gold antimonide (Au3Sb) [No. 59], (001) face; BEEF-vdW, on RPBE's structures; H adsorption energy (BEEF-vdW) 0.60 eV; OOH adsorption energy (BEEF-vdW) 3.55 eV; ΔΔE_ads(H − OOH) from DFT with BEEF-vdW -2.94 eV
intermetallic SrMgPt(101) slab [No. 62]; BEEF-vdW, on RPBE's structures; H adsorption energy (BEEF-vdW) -0.32 eV; CO adsorption energy (BEEF-vdW) -1.01 eV; ΔΔE_ads(H − CO) from DFT with BEEF-vdW 0.69 eV
intermetallic TiW3(110) slab [No. 225]; BEEF-vdW, on RPBE's structures; H adsorption energy (BEEF-vdW) -0.81 eV
nickel tantalum oxide (Ni4Ta2O9) [No. 60], (100) face, slab: large; BEEF-vdW, on RPBE's structures; H adsorption energy (BEEF-vdW) -0.56 eV; O adsorption energy (BEEF-vdW) 1.98 eV; E_ads(H) − E_ads(O) (BEEF-vdW) -2.54 eV
TiGeTe4(010) slab [No. 36]; BEEF-vdW, on RPBE's structures; H adsorption energy (BEEF-vdW) 0.94 eV
RuIr5 [Cmmm], (131) surface; BEEF-vdW, on RPBE's structures; H adsorption energy (BEEF-vdW) -0.31 eV; S adsorption energy (BEEF-vdW) -2.19 eV; E_ads(H) − E_ads(S) (BEEF-vdW) 1.88 eV
intermetallic Sc4Pd3In(11-20) slab [No. 166]; BEEF-vdW, on RPBE's structures; H adsorption energy (BEEF-vdW) -0.58 eV; O adsorption energy (BEEF-vdW) -2.62 eV; E_ads(H) − E_ads(O) (BEEF-vdW) 2.03 eV
Pt4Cu3Al [I4/mmm], (114) surface, slab: large; BEEF-vdW, on RPBE's structures; H adsorption energy (BEEF-vdW) -0.30 eV; S adsorption energy (BEEF-vdW) -1.32 eV; E_ads(H) − E_ads(S) (BEEF-vdW) 1.01 eV
intermetallic HfTi3(0001) slab [No. 194]; BEEF-vdW, on RPBE's structures; H adsorption energy (BEEF-vdW) -0.99 eV
nickel rhodium sulfide (Ni2RhS4) [No. 74], (110) face; BEEF-vdW, on RPBE's structures; H adsorption energy (BEEF-vdW) -0.18 eV; S adsorption energy (BEEF-vdW) 0.24 eV; E_ads(H) − E_ads(S) (BEEF-vdW) -0.42 eV
pentaniobium trisilicide (Nb5Si3) [No. 140], (001) face; BEEF-vdW, on RPBE's structures; H adsorption energy (BEEF-vdW) -0.76 eV; OH adsorption energy (BEEF-vdW) -1.64 eV; ΔΔE_ads(H − OH) from DFT with BEEF-vdW 0.89 eV
epsilon-Cu3Sn(001) slab [No. 59]; BEEF-vdW, on RPBE's structures; H adsorption energy (BEEF-vdW) 0.00 eV